compound	space group	system	theory	remark	result
FeRh2Sb	I4/mmm, No. 139	-	HSE06	-	formation energy -0.56 eV/atom
In2Ga2As3Sb	P3m1	at 1.5 GPa	GAM	without LO-TO splitting	highest zone-center phonon frequency 239 cm-1